Br on C's site in 3C-SiC (space group F-43m) (charge +3, no free-carrier scattering, 1e20 defects/cm³) was studied in PBEsol (partly with r2SCAN force constants) + T-matrix and Boltzmann transport (remark: the same calculation in r2SCAN missed its lab check on dopants that give free carriers; the defect's scattering is probably a little low; may not be converged in the phonon mesh; from a small supercell, whose images affect the defect strongly), where its loss of lattice thermal conductivity (LTC) at room temperature equals 62 % and its defect-induced thermal resistivity at room temperature equals 3.4 m K/kW.

The point defect $\mathrm{Ta_{In}}$ in zinc indium gallium oxide ZnInGaO$_{4}$ (space group R3m) (orientationally averaged, ordered configuration, 1×10²⁰ cm⁻³ defects in the +2 charge state, without scattering by free carriers) was studied in r2SCAN + T-matrix and Boltzmann transport (remark: this method missed its lab check on dopants that give free carriers; the defect's scattering is probably a little low; the real, disordered material conducts heat much less well; probably a little high, from the phonon mesh), where its loss of lattice thermal conductivity (LTC) at room temperature equals 19 % and its defect-induced thermal resistivity at room temperature equals 9.3 m K/kW.